DFT results

When Chevrel-phase YbMo<sub>6</sub>S<sub>8</sub> is calculated with r2SCAN, the formation enthalpy is -1.04 eV atom⁻¹.